First-principles data

MnPtNi6 (space group Fm-3m, No. 225), +2.4% biaxial strain in the (111) plane by SevenNet-0 (machine-learned potential) -> energy relative to the unstrained structure 12.05 meV per atom, average in-plane stress (σxx + σyy)/2 (tensile > 0) 6.619 GPa
NbVN2 (space group P-62m, No. 189) by PET-OMAD-S (machine-learned potential) -> Hill-averaged shear modulus GH 202.3 GPa, E_VRH 497.0 GPa, highest Γ-point phonon frequency of the simulation cell 692.2 cm-1, energy relative to the P-6 ordering -4.487 meV per atom
V2GaO4 (space group Fd-3m, No. 227), -1% biaxial strain in the (110) plane by LDA -> mean atomic volume 9.6 A^3/atom
CdNiSi2O6 (space group C2/c, No. 15) by PBE -> ⟨dNN⟩ (Cd site, 8-fold coordination) 2.559 angstrom